Crystal & System & Method & Remark & O 1s BE shift (initial state only) vs. mean O BE of the defect-free film [eV] & Initial-state chemical shift of the O 1s XPS binding energy from the same atom's defect-free value [eV] \\
\hline
a-InGaZnO₄ (low density, 5.53 g/cc) & O atom (bonded to 2 Ga and 1 Zn; 2.84 Å from the defect) at an O vacancy holding one H (charge +1; as H on metal; the missing O was bonded to 3 In and 1 Ga; nearest metals Ga at 1.9 Å, In at 2.3 Å, In at 2.4 Å, In at 2.5 Å and In at 3.0 Å) & r²SCAN & not checked against measurements; a learned potential made the glass; without the cell's charged background, about 0.2 eV higher per unit of positive charge; with the core hole its sign may differ & 0.32 & 0.16 \\